First-principles data

crystal, symmetry, theory, remark, result, measured
ZnNiCoF6, P-31c, r2SCAN+U, -, mn* parallel to the (001) plane 9.1 m₀; electron effective mass me* along the c direction 11 m₀, -
LiGd2OsO6, P21/c, DFT (r2SCAN), -, electron effective mass perpendicular to the ab plane 9.7 m₀; electron effective mass along the b axis 13 m₀; electron effective mass along the a axis 19 m₀, -
LiAg₂NpS₄, P2/m, DFT (r2SCAN), -, atomic volume 19.7 A^3/atom, -
FePd₉Ga₂, P4/mmm, DFT (r2SCAN), -, Fe 3d PDOS at EF (states/eV/Fe atom) 0.44; Pd 4d PDOS at EF (states/eV/Pd atom) 0.72; Ga 4s PDOS at EF (states/eV/Ga atom) 0.15; Ga 4p PDOS at EF (states/eV/Ga atom) 0.14, -
C₂₄H₃₈N₆O₄P₂PdS₄, P-1, r2SCAN+rVV10, -, energy above the hull (EAH) 162 meV atom⁻¹; crystal binding energy relative to isolated atoms 4.52 eV/atom; ρ_calc 1.60 g/cm³, -
LiPd₆Si₄, P-6m2, DFT (r2SCAN), -, unscreened Drude ħω_p 3.60 eV; lowest unscreened intraband plasma energy over electric-field directions 3.34 eV; lowest plasmon excitation energy 17.50 eV; solar-weighted absorptance of an optically thick sample 42 %; daylight transmission at 10 nm thickness 29 %; width of the hyperbolic region 0.00 eV, -
NaAg2PSe4, I-42m, r2SCAN+rVV10, -, formation enthalpy -0.37 eV/atom, -
Tl₂RhBr₆, Fm-3m, r2SCAN+rVV10, -, μ0M 0.045 T; electron spin polarisation at εF -97 %, -
Mg3ZnPo4, P-43m, r2SCAN+rVV10 shifted to the HSE06 gap, -, "absorption coefficient at 589 nm from direct transitions 4.8 per μm; ideal solar cell efficiency η (thickness L = 0.5 μm, direct absorption) 30.4 %", -
SrIrPdAl₅, Imm2, DFT (r2SCAN), "metallic, and in good metals electrons carry most of the heat", B/G ratio 1.78; longitudinal wave speed cL 4.94 km s⁻¹; transverse acoustic velocity 2.80 km s⁻¹; Debye sound velocity vD 3.12 km s⁻¹; Debye characteristic temperature 348 K; amorphous limit of the lattice thermal conductivity 0.83 W m⁻¹ K⁻¹, -
orthorhombic LaInO3, Pnma, DFT (r2SCAN), -, electron effective mass along the a axis 0.42 m₀; electron effective mass along the b axis 0.52 m₀; electron effective mass me* along the c direction 0.52 m₀, -
CuSiF₆·4H₂O, P2₁/c, r2SCAN+rVV10, -, energy above the hull (EAH) 0.0 meV atom⁻¹; crystal binding energy relative to isolated atoms 4.04 eV/atom; ρ_calc 2.69 g/cm³, "density = 2.56 g/cm³ (monoclinic, 298 K)"
C8H6BrNS2, P21, r2SCAN+rVV10, -, average net Bader charge per C atom 0.05 e; average net Bader charge per H atom 0.08 e; average net Bader charge per N atom -1.26 e; average net Bader charge per S atom 0.23 e; average net Bader charge per Br atom -0.10 e, -
Ba₂GdMoO₆, C2/m, r2SCAN+U, -, molybdenum 4d occupation number per atom 3.4; occupied Mo 4d band centre relative to the VBM -4.81 eV; oxygen 2p occupation number per atom 5.0; occupied O 2p band centre relative to the VBM -3.35 eV, -
AgCoS₂, R-3m, r2SCAN shifted to the HSE06 gap, -, n∞ 3.13; high-frequency dielectric constant 9.81; refractive index n (λ = 589 nm) 3.62; optical birefringence (λ → ∞) 0.036; 589 nm birefringence 0.023; threshold energy for direct absorption of 1 per micrometer 2.50 eV, -
Zr₂NbGa, P4/mmm, DFT (r2SCAN), -, (ρλ)_max (worst transport axis) 19.3 ×10⁻¹⁶ Ω m², -
SrMg₁₁Ni, C2/m, DFT (r2SCAN), -, Sr 4d PDOS at EF (states/eV/Sr atom) 1.56; Ni 3d PDOS at EF (states/eV/Ni atom) 0.78, -
TiRh, Cmcm, DFT (r2SCAN), -, formation enthalpy -0.81 eV/atom, "TiRh (phase not stated): formation enthalpy = -143 kJ/mol (calorimetry at 1400 K, high-temperature mixing calorimetry)"
Ca₆Pd₅Ag, Cmmm, DFT (r2SCAN), -, volume-normalised absorption cross-section of a small spherical particle in water over 400–700 nm 39 μm²/μm³; volume-normalised absorption cross-section of a small spherical particle in water over 700–1350 nm 3.1 μm²/μm³, -
ZrRuSn, P4/nmm, DFT (r2SCAN), -, EFG Vzz (Zr) -1.90 ×10²¹ V/m²; electric field gradient asymmetry η at the zirconium nucleus 0.00; magnitude of e²qQ/h at the Zr site 8.07 MHz; maximum zirconium nuclear quadrupole resonance (NQR) frequency 2.42 MHz; EFG Vzz (Ru) -4.76 ×10²¹ V/m²; electric field gradient asymmetry η at the ruthenium nucleus 0.00, -
Zr₄InC₃, P6₃/mmc, DFT (r2SCAN), -, ε′(633 nm) 4.5; ε2 at 633 nm 19, -
CaRhPtGe₂, I-4m2, DFT (r2SCAN), -, rhodium 4d occupation number per atom 8.4; centroid of the occupied Rh 4d PDOS (EF = 0) -3.01 eV; platinum 5d occupation number per atom 9.0; centroid of the occupied Pt 5d PDOS (EF = 0) -4.31 eV; germanium 4s occupation number per atom 1.5; centroid of the occupied Ge 4s PDOS (EF = 0) -9.53 eV, -
V5As3, Pnma, DFT (r2SCAN), -, Fermi-level density of states 0.35 per eV per atom, -
Co₂NpCl₈, C2/c, r2SCAN+U+rVV10, -, formation enthalpy -1.49 eV/atom, -